First-principles data

ωB97M-V/SMD//B3LYP-D4 with 12 explicit outer waters run on binding of C3H2O4²⁻ to [Zn(C3H2O4)(H2O)4] in water to give [Zn(C3H2O4)2(H2O)]²⁻ and 3 H2O, ligand, in any protonation state: malonate (remark: this method missed its lab check; the method's mean absolute error on like measurements is 1.8 log units) finished: log10 of the association constant at 25 °C = 1.6, ΔrG° at 25 °C = -8.9 kJ mol⁻¹
r2SCAN run on amorphous In-Ga oxide (In:Ga = 1:1), Ga atom (bonded to 5 O; 3.47 Å from the defect) at an O vacancy (charge +2; the missing O was bonded to 3 In and 1 Ga; nearest metals Ga at 2.0 Å, In at 2.3 Å, In at 2.5 Å, In at 2.7 Å and In at 3.3 Å) (remark: such values missed their lab check; a learned potential made the glass) finished: ⁷¹Ga QCC (C_Q) = 17.2 MHz, quadrupolar asymmetry parameter ηQ = 0.78